First-principles data

TaTiC2(110) surface (P4/mmm), 8.8 Å film by r²SCAN => N(E) within ~0.2 eV of E_F 0.215 states/eV per atom
TaSnTe4 (P2/m), 2D slab, 2 layers by PBE+D3(BJ) => average nearest-neighbor distance 2.813 Å, geometric thickness (center to center of the outermost atoms) 9.902 Å, average layer spacing d_avg 6.386 Å
Zn5S4Te(100) surface (I-4m2), 7.9 Å film by GGA-PBEsol => CBM depth below vacuum 3.80 eV
Mn4S5O3 (Pm) by GGA-PBEsol (remark: not the ground state) => total magnetic moment per atom 0.95 μ_B/atom
W3MoTe7Se (Pm) by PBE+D3(BJ) => heat of formation -0.15 eV per atom
zirconium carbide, slab model of the (001) surface, about 12 Å thick, with Ta for the outermost Zr by GGA-PBEsol => work function φ 3.91 eV
orthorhombic germanium selenide by revPBE => calculated band gap E_g 0.66 eV [experiment: band gap 1.16 eV (orthorhombic)]
AuAgI2(11-20) surface (R3m), 9.1 Å film by GGA-PBE (remark: doubtful: the cells may differ in a second way, such as a distortion that only some of them made, so their differences needn't come from the stated change) => CBM depth below vacuum 3.77 eV